DFT results

tetragonal O<sub>3</sub>SrTi, molybdenum substituting for titanium, charge -1, spin 3/2, about C4h symmetry, nucleus: Ti with 6 O at 1.88 to 1.99 Å, 3.9 Å from the atom with the most spin, mean of 6 alike
functional: DD-PBE0 on HSE06 geometries
remark: not checked against measurements; some of the distortion may be the host's own
C<sub>Q</sub>(⁴⁷Ti): -11.9 MHz

monoclinic HfO<sub>2</sub> (P2<sub>1</sub>/c), titanium substituting for hafnium paired with yttrium substituting for hafnium, charge 0, spin 1/2, about C1 symmetry, nucleus: Ti with 6 O at 1.84 to 2.15 Å, part of the defect, 2.79 Å from the atom with the most spin
functional: PBEsol on HSE06 geometries
remark: not checked against measurements; a lower, rearranged state exists
C<sub>Q</sub>(⁴⁷Ti): -16.0 MHz

4H-SiC (P63mc), Ti on Si's site next to interstitial O, 4H polytype, charge +1, spin 1/2, on the quasi-cubic site of Si, about Cs symmetry, nucleus: Ti with 1 O at 1.93 Å and 5 C at 1.97 to 2.83 Å, part of the defect, 2.35 Å from the atom with the most spin
functional: HSE06 hybrid DFT
remark: not checked against measurements
C<sub>Q</sub>(⁴⁷Ti): 64.5 MHz
asymmetry of the EFG tensor: 0.42